Calculated properties

r²SCAN run on tetragonal BrClEu2F2 (P4mm) finished: elongation of the equilibrium shape = 1, flatness of the equilibrium shape = 2.77, share of the equilibrium shape on its main form of face = 55 %, mean surface energy of the equilibrium shape = 0.34 J/m², formation energy of a 5 nm particle = -3.319 eV per atom, sphericity of the equilibrium shape = 0.78